Crystal; Space group; System; Functional; Remark; Result
diffusion of Pt along the Σ11 (113)[1-10] symmetric tilt GB in fcc Ir; -; -; DFT (r2SCAN); this method missed its lab check; segregation energy from the energetically most favorable site in bulk iridium (negative if exothermic) -0.18 eV
fluorinated bixbyite In2O3(111) with 3.4 F/nm²; -; reaction In(dmae)2* + F* + Hdmae(g) → In(dmae)3* + HF(g) (dmae = 2-dimethylaminoethoxide) at a top In atom (originally bonded to 3 O and 3 F), A = 1.78 nm² per surface cell; RPBE//r2SCAN+rVV10; "not checked against measurements; a state may be metastable; crowded by its periodic images"; ΔE_uptake of the ligand 1.18 eV
CoH(PF3)4(g) + 2/3 Si3H8(g) → CoSi2(s) + 4 PF3(g) + 19/6 H2(g); -; -; ωB97M(2) with measured sublimation enthalpies and rev-vdW-DF2's formation energy of the solid; the same calculation in ωB97M-V missed its lab check; change in enthalpy on reaction, ΔH, at 298 K 2.06 eV
clean TiN(100) slab; -; C atom (bonded to 2 H, and to N and Ti of the surface) of intact adsorbed CH2, areal coverage of 0.86 per square nanometer; r2SCAN+rVV10; -; "minimum bond distance r_min(C–H) 1.10 Å; largest bond length d(C–H) 1.11 Å; interatomic distance of the C-N bond (adsorbate to substrate) 1.46 Å; interatomic distance of the C-Ti bond (adsorbate to substrate) 2.16 Å; vertical offset Δz from the highest non-H atom of the pre-adsorption surface 1.4 Å"
M-phase (P21/c) Hf0.5Zr0.5O2 (111) film with 5 layers of metal ions and vacuum on both sides; -; alternating Hf and Zr planes, 3 HCl adsorbed per 49 Å² cell on each surface; r2SCAN+rVV10; not checked against measurements; "E_surf (mean of both faces, relative to the crystal and free HCl at 0 K) 0.06 J m-2; energy above the monoclinic bulk (space group P21/c), with HCl referenced to the free molecule at 0 K 19.5 meV per cation"
α-quartz SiO2(10-10) with 7.6 vicinal silanols per nm²; -; "reaction O-H* + Si2Cl6 → O-Si(SiCl3)Cl2* + HCl (first ligand exchange; SiCl3 = trichlorosilyl), lateral cell size 1.31 nm²"; r2SCAN+rVV10; -; "Si–O interatomic distance for the new bond in the product structure 1.63 Å; H–O interatomic distance for the new bond in the product structure 0.97 Å"
gaseous Sn(allyl); -; name: (allyl)tin; binary-encounter-Bethe (BEB) theory on G0W0 levels//ωB97X-D3(BJ); not checked against measurements; incident electron energy at maximum ionization cross section 58 eV
gaseous GaCl2(hmds); -; name: (bis(trimethylsilyl)amido)dichlorogallium; binary-encounter-Bethe (BEB) theory on Hartree-Fock orbitals with an ωB97M-V threshold; not checked against measurements; "rate coefficient for ionization by electron impact (Maxwell–Boltzmann distribution, k_BT_e = 2 eV) 5.1e-16 m³/s; rate coefficient for ionization by electron impact (Maxwell–Boltzmann distribution, k_BT_e = 3 eV) 4.9e-15 m³/s; rate coefficient for ionization by electron impact (Maxwell–Boltzmann distribution, k_BT_e = 5 eV) 3.7e-14 m³/s; rate coefficient for ionization by electron impact (Maxwell–Boltzmann distribution, k_BT_e = 10 eV) 2.1e-13 m³/s"
bilayer of α-In2Se3-type In2Te3 (fourfold side down) on α-In2Se3-type In2Te3 (fourfold side up) with its upper layer shifted 5/6 of the cell's long diagonal from AcBbA AcCbA stacking; -; sites lettered from the bottom, anions in capitals, AcBbA BaAcB is at 1/3; r2SCAN+rVV10; not checked against measurements; "energy relative to AcBbA BaAcB stacking 55.25 meV per unit cell; van der Waals gap (distance between facing atomic planes) 3.679 Å"
CoCp(CO)2 adsorbed on Co/Si-terminated CoSi(100) precovered with 5.1 I per nm²; -; lateral cell area: 1.56 nm²; optB88-vdW//rev-vdW-DF2; a rough estimate, and no saddle; molecular penetration barrier of the covering layer, gas-phase reference 0.96 eV
SiO2 on biaxially strained Si0.75Ge0.25(110) (in-plane lattice constant of Si); -; Si dangling bond (backed by three Si, a centre of the Pb family) with added OH near the interface, in the Si0.75Ge0.25, 1.0 Å away from interface 1; HISS; "one site in one model; the site was built around H, so may be tight; a lower structure may be missing; its depth differs with its charge; not checked against measurements"; "ΔE_rxn for passivation against O2 and H2 molecules at a mid-gap EF of Si0.75Ge0.25 (negative exothermic) -4.42 eV; ΔEr of passivation by H2O releasing 1/2 H2 (ΔEr < 0 exothermic), EF = midgap of Si0.75Ge0.25 -1.66 eV"
polar Pca2₁ phase of ZrO2 with 6.25 cat.% Ca and 6.25 cat.% W; -; zero stress, single Zr28Ca2W2O64 SQS, homogeneous polarization switching via Pbcm, O ions crossing the cation planes; r2SCAN+rVV10; -; "average volume per cation in the transition-state structure 33.22 Å3; calculated bandgap (at the transition state) 2.92 eV"
gaseous MoCl4(OiPr); -; name: tetrachloro(isopropoxo)molybdenum; binary-encounter-Bethe (BEB) theory on G0W0 levels//ωB97X-D3(BJ); not checked against measurements; "rate coefficient for ionization by electron impact (Maxwell–Boltzmann distribution, k_BT_e = 2 eV) 6.1e-16 m³/s; rate coefficient for ionization by electron impact (Maxwell–Boltzmann distribution, k_BT_e = 3 eV) 5.5e-15 m³/s; rate coefficient for ionization by electron impact (Maxwell–Boltzmann distribution, k_BT_e = 5 eV) 3.8e-14 m³/s; rate coefficient for ionization by electron impact (Maxwell–Boltzmann distribution, k_BT_e = 10 eV) 2e-13 m³/s"
arsenic(III) selenide; C2/m; K_As, 4i site, CN = 3 (Se), d_avg = 2.47 Å, optimal growth limit for incorporation, with μ_K − μ_K(elemental) = -2.6 eV and μ_As − μ_As(elemental) = -0.31 eV; r2SCAN+rVV10 with HSE06 band edges; not checked against measurements; "charge-state 0 formation energy (EF at the VB maximum) 1.19 eV; charge-state -2 formation energy (EF at the VB maximum) 1.68 eV; formation energy ΔEf with the Fermi level at the center of the bandgap 0.61 eV"
reaction Ni(tmeda)Cl2* → NiCl2* + tmeda* on Ni/Si-terminated NiSi(111) precovered with 2.6 Si per nm²; -; 1.54 nm² cell, tmeda: tetramethylethylenediamine; optB88-vdW//rev-vdW-DF2; "the same calculation in rev-vdW-DF2 missed its lab check on clean surfaces' barriers; an adsorbed state may be short-lived; the saddle has no imaginary mode on a rigid slab; the surface itself rearranges; DFT didn't follow the whole path; further bonds break past the saddle"; activation energy (Ea) relative to the adsorbed reactant state 0.62 eV
a-InZnO (In:Zn = 2:1); -; "O atom (bonded to 4 In and 1 Zn; 3.48 Å from the defect) at interstitial H (charge +1; as a hydroxyl; nearest metals In at 2.6 Å, In at 2.6 Å, In at 2.6 Å, In at 2.7 Å and Zn at 2.8 Å)"; DFT (r2SCAN); "such values missed their lab check; a learned potential made the glass; includes a lasting rearrangement of the glass"; "¹⁷O quadrupole coupling constant (C_Q) -1.84 MHz; asymmetry ηQ of the quadrupole coupling tensor 0.42"